| formula | space group | system | method | remark | result |
|---|---|---|---|---|---|
| gas-phase ligand exchange between MoO<sub>2</sub>Cl<sub>2</sub> and BH<sub>3</sub> to form MoH(O)<sub>2</sub>Cl and BH<sub>2</sub>Cl | - | - | collision-limit rate theory on r2SCAN-D4//ωB97X-D3(BJ) | not checked against measurements; no saddle was found, and the real rate may be far lower; a second search found a slower path, over a saddle | upper-bound log₁₀[k<sub>∞</sub>(100 °C)/(cm³ molec⁻¹ s⁻¹)] -13.4; upper-bound log₁₀[k<sub>∞</sub>(200 °C)/(cm³ molec⁻¹ s⁻¹)] -12.3; upper-bound log₁₀[k<sub>∞</sub>(300 °C)/(cm³ molec⁻¹ s⁻¹)] -11.5; upper-bound log₁₀[k<sub>∞</sub>(400 °C)/(cm³ molec⁻¹ s⁻¹)] -11.0 |
| alpha-quartz SiO2 | P3221 | Ge on Si's site, in its lowest form at each charge | hybrid DFT (HSE06) | not checked against measurements | V<sub>rel</sub> (q = 0) 1.8 Å^3; strain derivative of the formation energy in charge state 0 under tensile biaxial strain in the (001) plane -6 meV/%; dE_f/dε for uniaxial stress ∥ [100] (ε > 0 in tension, q = 0, min. over orientations) -5 meV/%; dE_f/dε for uniaxial stress ∥ [100] (ε > 0 in tension, q = 0, max. over orientations) 3 meV/% |
| Mo(110) (clean surface) | - | surface Mo atom (bonded to 10 Mo, and to O of the adsorbate; 0.1 Å above the adsorbate-free surface's top heavy atom; one of 2 alike) beside reacted AlMe2(OiPr) (split into C4H10AlO (on Mo) and CH3 (on Mo)), coverage 0.89 per nm² | r2SCAN+rVV10 | other products may be lower | shortest Mo–Mo bond length 2.63 Å; largest bond length d(Mo–Mo) 3.24 Å; Mo–O bond length to the adsorbate 2.30 Å |
| (2×1)-reconstructed Si(100) carrying one Cl on every dimer atom | - | etch step (*Si)2(*SiCl)GeCl → the surface without it + GeCl2(g) (GeCl2 leaving, with its neighbour's Cl; Ge in place of the reacting Si atom), 1.18 nm² cell | rev-vdW-DF2//r2SCAN+rVV10 | not checked against measurements | ΔE<sub>r</sub> to the separated products at the best site found 4.28 eV |